Calculated properties

clean germanium (001) surface with a 2×1 reconstruction, reaction H2O(g) → OH* + H* (dissociative adsorption; OH goes to the Sn atom and H to the Ge atom) at neighbouring atoms of two dimers in one row (bare Ge and bare Sn), 2.56 nm² surface cell by r2SCAN+rVV10 -> d(O–Sn) at the TS (bond formed) 2.14 Å, d(H–Ge) at the TS (bond formed) 1.71 Å, transition-state interatomic distance of the O–H bond broken in the reaction 1.47 Å, lower bound on the imaginary frequency of the transition state 1027 cm-1